Calculated properties

r²SCAN gives indium incorporated on the zinc sublattice in monoclinic Ca₃Ni₇Zn₂ [No. 12] (1/6 substitution) an energy of substitution of 0.40 eV.

GGA-PBEsol predicts that a neutral O vacancy (site 2 of 2) in Tl2CO3 [C2/m] (36-atom cell, from the pure elements) has a defect formation energy of 4.10 eV.

optB88-vdW gives a film with its surfaces parallel to the (110) planes of Hf₂RhZn (roughly 9 Å in thickness, outermost Rh sites occupied by Au) a DOS within ~0.2 eV of EF of 0.980 states/eV per atom.

GGA-PBEsol predicts that trigonal Mn₂Fe₅Co [No. 156] has a mean atomic volume of 9.9 Å^3/atom.